First-principles data

Ru(0001) slab with an ordered (2×2) overlayer of O adatoms in threefold hcp positions (¼ monolayer), surface Ru atom (bonded to H and 9 Ru; 1.2 Å below the adsorbate-free surface's top heavy atom; one of 2 alike) beside intact adsorbed SiMe3(NHSiMe3), coverage 0.99 per nm²
functional: r2SCAN+rVV10
bond length Ru-H: 2.04 Å
shortest bond length Ru-Ru: 2.57 Å
longest bond length Ru-Ru: 2.72 Å